{"compound": "HfTi₂Al₅", "space_group": "I4/mmm", "method": "r2SCAN meta-GGA", "width of hyperbolic range [eV]": 0.00, "mean interband ε2 from 800 to 2500 nm": 29}
{"compound": "full-Heusler Rh2MnSb", "space_group": "Fm-3m", "method": "r2SCAN meta-GGA", "electrons per atom (filled shells, Sb 5p)": 3.4, "band centre from the Fermi level (filled shells, Sb 5p) [eV]": -5.39}
{"compound": "V₁₀Mo", "space_group": "C2/m", "method": "r2SCAN meta-GGA", "mean Bader basin volume (V) [Å³]": 13.0, "mean Bader basin volume (Mo) [Å³]": 19.4}
{"compound": "Cs₂KGdI₆", "space_group": "Fm3̄m", "method": "r2SCAN+rVV10", "formation energy [eV/atom]": -1.7}
{"compound": "Mg₂Ir₅GaB₂", "space_group": "P4/mbm", "method": "r2SCAN meta-GGA", "mean Bader basin volume (Mg) [Å³]": 5.1, "mean Bader basin volume (Ir) [Å³]": 19.2, "mean Bader basin volume (Ga) [Å³]": 10.2, "mean Bader basin volume (B) [Å³]": 6.3}
{"compound": "Ti₄AlC₂Bi", "space_group": "P6̄m2", "method": "r2SCAN meta-GGA", "interband ε2 (0.5 eV)": 69, "interband ε2 (0.75 eV)": 44, "interband ε2 (1 eV)": 30, "interband ε2 (1.25 eV)": 26, "interband ε2 (1.5 eV)": 23, "interband ε2 (2 eV)": 17}
{"compound": "Sr₄RhPd", "space_group": "C2/c", "method": "r2SCAN meta-GGA", "nearest neighbours (Sr–Rh) [Å]": 3.04, "nearest neighbours (Sr–Pd) [Å]": 3.12}
{"compound": "K₉Y₃Si₁₂O₃₂F₂", "space_group": "P1̄", "method": "HSE06 hybrid DFT", "calculated least direct gap [eV]": 6.48, "calculated band gap with spin-orbit coupling [eV]": 6.48}
{"compound": "Y3Co3Al", "space_group": "Cmcm", "method": "r2SCAN meta-GGA", "electrons per atom (filled shells, Y 4d)": 2.1, "band centre from the Fermi level (filled shells, Y 4d) [eV]": -1.88, "electrons per atom (filled shells, Co 3d)": 7.9, "band centre from the Fermi level (filled shells, Co 3d) [eV]": -2.02, "electrons per atom (filled shells, Al 3p)": 2.5, "band centre from the Fermi level (filled shells, Al 3p) [eV]": -2.47}
{"compound": "Ba₄La₂RuSbO₁₂", "space_group": "C2/m", "method": "r2SCAN meta-GGA", "electron mass (along b) [m_e]": 0.98}
{"compound": "matlockite-type barium chlorofluoride", "space_group": "P4/nmm", "method": "HSE06 hybrid DFT", "calculated least direct gap [eV]": 6.83, "calculated band gap with spin-orbit coupling [eV]": 6.79}
{"compound": "Ca₂SnP", "space_group": "Cmcm", "method": "r2SCAN+rVV10", "wavelength (dip in reflectance) [nm]": 620, "reflectance (dip in reflectance) [%]": 40}
{"compound": "LaAuSi₃", "space_group": "I4mm", "method": "r2SCAN meta-GGA", "formation energy [eV/atom]": -0.5}
{"compound": "Na₂BaFeV₂O₈", "space_group": "C2/m", "method": "r2SCAN+U", "net magnetic moment [μB/atom]": 0.3}
{"compound": "Ba2ScTaSe6", "space_group": "R-3m", "method": "HSE06 hybrid DFT", "calculated least direct gap [eV]": 0.22, "calculated band gap with spin-orbit coupling [eV]": 0.22, "calculated least direct gap with spin-orbit coupling [eV]": 0.22}
{"compound": "EuBiO₂I", "space_group": "P2₁/m", "method": "HSE06 hybrid DFT", "calculated band gap [eV]": 1.7}
{"compound": "Y2Ni3RhGe4", "space_group": "P-4m2", "method": "r2SCAN meta-GGA", "log moment slope with log volume": 4.25, "hydrostatic bulk modulus [GPa]": 137}
{"compound": "FeIn₂Te₄", "space_group": "I4̄2m", "method": "r2SCAN+rVV10", "band centre from the valence band top (filled shells, Te 5s) [eV]": -11.06, "electrons per atom (filled shells, Te 5p)": 4.4, "band centre from the valence band top (filled shells, Te 5p) [eV]": -2.46}
{"compound": "ScZr₂Ni₂", "space_group": "C2/m", "method": "r2SCAN meta-GGA", "interband ε2 (0.5 eV)": 82, "interband ε2 (0.75 eV)": 54, "interband ε2 (1 eV)": 41, "interband ε2 (1.25 eV)": 28, "interband ε2 (1.5 eV)": 25, "interband ε2 (2 eV)": 19}
{"compound": "CdCrSnS₄", "space_group": "Imma", "method": "r2SCAN meta-GGA", "volume [Å³/atom]": 22}
{"compound": "In2Te3", "space_group": "C2/m", "method": "r2SCAN+rVV10", "formation energy [eV/atom]": -0.3, "experiment": "In2Te3 (F-43m): formation enthalpy -45.8 kcal/mol (298 K)"}
{"compound": "C₁₄H₁₁BrN₂O₄", "space_group": "P1̄", "method": "r2SCAN+rVV10", "mean Bader basin volume (C) [Å³]": 9.6, "mean Bader basin volume (H) [Å³]": 5.7, "mean Bader basin volume (O) [Å³]": 15.6, "mean Bader basin volume (N) [Å³]": 10.0, "mean Bader basin volume (Br) [Å³]": 33.6}
{"compound": "La₄PtSn₃", "space_group": "Pmm2", "method": "r2SCAN meta-GGA", "states at the Fermi level [per eV per atom]": 0.64}
{"compound": "Ca₂CuO₂Br₂", "space_group": "I4/mmm", "method": "r2SCAN+U+rVV10", "calculated band gap [eV]": 1.4}
{"compound": "BaLaSb", "space_group": "I4/mmm", "method": "r2SCAN+rVV10", "elastic constant (C11) [GPa]": 56.6, "elastic constant (C12) [GPa]": 19.9, "elastic constant (C13) [GPa]": 24.5, "elastic constant (C33) [GPa]": 59.5, "elastic constant (C44) [GPa]": 13.8, "elastic constant (C66) [GPa]": 26.4}
{"compound": "LuGaTeO₆", "space_group": "P312", "method": "r2SCAN meta-GGA", "electron mass (in the ab plane) [m_e]": 0.42, "electron mass (along c) [m_e]": 0.46}
{"compound": "LaRh₃Si₂", "space_group": "Imma", "method": "r2SCAN meta-GGA", "colour CIELAB (L*)": 77, "colour CIELAB (a*)": -2, "colour CIELAB (b*)": 8, "colour CIELAB (C*)": 8}
{"compound": "BaLa₂Pt₉", "space_group": "R3̄m", "method": "r2SCAN meta-GGA", "mean Bader charge (Ba) [e]": 1.31, "mean Bader charge (La) [e]": 1.63, "mean Bader charge (Pt) [e]": -0.51}
{"compound": "caesium selenocyanate", "space_group": "Pnma", "method": "r2SCAN+rVV10", "field gradient Vzz (Cs) [×10²¹ V/m²]": -3.22, "field gradient's asymmetry (Cs)": 0.06, "quadrupole coupling size (Cs) [MHz]": 0.267, "highest NQR line (Cs) [MHz]": 0.057, "field gradient Vzz (C) [×10²¹ V/m²]": -3.43, "field gradient's asymmetry (C)": 0.02}
{"compound": "C6H4CuN6O2", "space_group": "P21/m", "method": "r2SCAN+rVV10", "electron density of states mass [m_e]": 16, "effective density of conduction states at 300 K [per cm³]": 1.6e+21, "distance to the next conduction band of its spin [eV]": 0.01, "hole mass [m_e]": 7.6, "hole mass within layers [m_e]": 5.2, "hole density of states mass [m_e]": 6.5}
{"compound": "CrSeCl", "space_group": "P3m1", "method": "r2SCAN+rVV10", "hole mass (in the ab plane) [m_e]": 2.5, "hole mass (along c) [m_e]": 4.1}
{"compound": "Cs₂K₃NpO₆", "space_group": "C2/m", "method": "r2SCAN meta-GGA", "electrons per atom (filled shells, Np 5f)": 3.5, "band centre from the valence band top (filled shells, Np 5f) [eV]": -1.60, "electrons per atom (filled shells, O 2p)": 4.8, "band centre from the valence band top (filled shells, O 2p) [eV]": -1.42}